Computed values

When the gas-phase ion-pair formation e⁻ + B(allyl)Me2 → B(allyl)Me⁺ + CH3⁻ + e⁻ is calculated with r²SCAN-D4//ωB97X-D3(BJ) (remark: not checked against measurements), the thermochemical threshold Eth(0 K) is 10.15 eV.